{"compound": "orthorhombic Cu2SiS3", "space_group": "Cmc21", "system": "(110) slab, slab thickness = 5.4 Å", "method": "r2SCAN+D4", "conduction band minimum below the vacuum level [eV]": 4.6}